Computed values

compound & symmetry & case & method & remark & result \\
\hline
Cr1 Te4 Ti1 & C2/m, no. 12 & - & r2SCAN+rVV10 & - & states at Fermi level with spin-orbit coupling 0.34 per eV per atom \\
β-silicon nitride & P63/m, no. 176 & (O_i + O_i) complex & PBE0 & O_i–O_i(-4) may not be converged; O_i–O_i can rearrange into a lower defect & transition level above valence band (-2/-4) 4.37 eV \\
Al4 C6 Ti3 & R-3m, no. 166 & (10-11)-oriented surface, outermost layer C, subsurface Ti and Al & r²SCAN & - & tensile surface stress averaged over directions 0.2 N/m \\
Al1 Au1 Te2 & Pccm, no. 49 & - & r2SCAN+rVV10 & - & formation energy -0.32 eV per atom \\